Calculated properties

K2Pd2US4 (#12) by r2SCAN => K 3p orbital occupancy per atom 6.0, occupied K 3p band centre relative to EF -14.51 eV, Pd 4d orbital occupancy per atom 9.1, occupied Pd 4d band centre relative to EF -2.60 eV, U 6d orbital occupancy per atom 2.6, U 5f orbital occupancy per atom 2.9